Computed values

Within r2SCAN + SOC, KNbOBr2Cl2 [#5] is found to have a spin splitting of the valence band of 91 meV, a linear-in-k valence-band spin-splitting parameter of 0.64 eV Å and an energy separation of the spin-split conduction bands of 0.00 meV.

ErAc2ScO6 [P21/c] was studied in r2SCAN, where its CBM effective mass equals 1.20 m0.

Li2ThS3 [C2/m] was studied in r2SCAN, where its average volume of lithium atoms by Bader partitioning equals 4.1 Å³, its average volume of thorium atoms by Bader partitioning equals 20.3 Å³ and its average volume of sulfur atoms by Bader partitioning equals 33.3 Å³.

LaRhPdSn2 [#129] was studied in r2SCAN, where its number of 5d electrons per lanthanum atom in filled states equals 2.0, its band center ε_5d − EF of occupied La states equals -2.35 eV, its number of 4f electrons per lanthanum atom in filled states equals 0.2, its band center ε_4f − EF of occupied La states equals -1.76 eV, its number of 4d electrons per rhodium atom in filled states equals 8.4 and its band center ε_4d − EF of occupied Rh states equals -2.52 eV.

Within r2SCAN, CaY3Pt2 [Pmc21] is found to have an average volume of calcium atoms by Bader partitioning of 15.3 Å³, an average volume of yttrium atoms by Bader partitioning of 18.0 Å³ and an average volume of platinum atoms by Bader partitioning of 41.7 Å³.

SnGe2F8 [#12] was studied in r2SCAN+rVV10, where its volume per atom equals 14.8 Å^3/atom.

Within r2SCAN, Zr2CoPdCu2In2 [#115] is found to have a logarithmic volume derivative of the magnetic moment of 0.88 and an inverse volume compressibility of 135 GPa.

Within r2SCAN, FeCo4 [I4/mmm] is found to have an average volume of iron atoms by Bader partitioning of 10.8 Å³ and an average volume of cobalt atoms by Bader partitioning of 11.3 Å³.

Hf10Ge7 [#162] was studied in r2SCAN, where its DOS at EF equals 0.43 per eV per atom.

Within r2SCAN, Co2AuZn3 [#65] is found to have a shortest Co–Zn bond length of 2.55 Å and a shortest Au–Zn bond length of 2.63 Å.

Within r2SCAN, Zr4AuZn5 [#12] (remark: metallic, and in good metals electrons carry most of the heat) is found to have a ratio of bulk to shear moduli (K/G) of 2.24, a speed of sound (longitudinal) of 4.76 km s⁻¹, a transverse elastic wave velocity vt of 2.52 km s⁻¹, a Debye velocity of 2.82 km s⁻¹, a ΘD of 321 K and a minimum phonon thermal conductivity of 0.80 W/m·K.

Sr2PdGa4Ge3 [#115] was studied in r2SCAN, where its magnitude of the Pd quadrupole coupling constant equals 82.6 MHz and its highest pure quadrupole resonance frequency of palladium equals 24.8 MHz.

CsLaTeBr2 [#63] was studied in r2SCAN+rVV10, where its CBM effective mass equals 0.44 m0.

Within r2SCAN, CsCl-type HoZn is found to have a bulk modulus B0 of 69 GPa.

ordered CsLiPSe3 [#12] was studied in r2SCAN+rVV10 shifted to the HSE06 gap, where its refractive index at 589 nm nearly normal to the ab plane equals 2.16, its n (λ = 589 nm, E at 10° to a) equals 2.28 and its n (E ∥ b, λ = 589 nm) equals 2.39.

Ca3MnO4 [#65] was studied in r2SCAN+U, where its E above hull equals 23 meV atom⁻¹ and its mass density equals 3.81 g/cm3.

ScPt6Al [#123] was studied in r2SCAN, where its modulus of rigidity (G) equals 92.1 GPa, its tensile modulus equals 244 GPa, its Poisson coefficient equals 0.33, its mass density equals 16.9 g/cm3, its inverse volume compressibility equals 232 GPa and its universal anisotropy index (5G_V/GR + KV/KR − 6) equals 0.33.

VMnCoSi [#216] was studied in r2SCAN, where its ΔHf equals -0.40 eV atom⁻¹.

Sc3Ag2 [#139] was studied in r2SCAN, where its volume per atom equals 21.0 Å^3/atom.

KHgCdCl5 [C2/c] was studied in r2SCAN+rVV10, where its computed energy gap equals 2.89 eV.

LiMnF4 [#109] was studied in r2SCAN + SOC, where its magnetocrystalline anisotropy constant equals -0.86 MJ/m³, its magnetic anisotropy energy (MAE) equals -0.36 meV per magnetic atom and its spin-only saturation magnetization μ₀M_s equals 0.70 T.

Within r2SCAN, Sr3O2F [#63] is found to have a L* value of 38, a color coordinate a* of 6, a b* value of 10 and a C* of 12.

YGa3 [#166] was studied in r2SCAN, where its absorption cross section per particle volume (C_abs/V) for a small sphere immersed in water, 400 to 700 nm equals 11 μm²/μm³ and its absorption cross section per particle volume (C_abs/V) for a small sphere immersed in water, 700 to 1350 nm equals 2.9 μm²/μm³.

Within r2SCAN, SrPdPtSn2 [P4/nmm] is found to have a R(450 nm) of 49 %, a R(550 nm) of 64 %, a R(633 nm) of 66 % and a R(650 nm) of 66 %.